Crystal, Space group, System, Method, Result
TiHf4C5, R-3m, "carbon-site boron (site 3 of 3), 20% B", PBEsol, "near-Fermi-level density of states (DOS, window half-width ≈ 0.4 eV) 0.184 states/eV per atom"
MgZnCd4Te6, Cm, -, HSE06@PBE, calculated electronic band gap 1.8 eV